Computed values

RPBE at r2SCAN's lattice predicts that the germanium-carbon pair (Ge_Si–C_i) in Si (Cs geometry, charge q = 0) has a d_min(C–Si) at the defect (64-atom host supercell, 1 k-point) of 1.750 Å. RPBE at r2SCAN's lattice predicts that the carbon-tin pair (C_O–Sn_Si) in α-quartz SiO2 (defect charge -1, C1 point symmetry) has a d(C–Si) at the defect of 1.798 Å.